Simulation summary

Within DFT-HSE06, Ru2IrO6 (P-3m1) (+1.6% biaxial strain in the (0001) plane, other dimensions held) is found to have a N(E) within ~0.2 eV of EF of 0.225 states/eV per atom.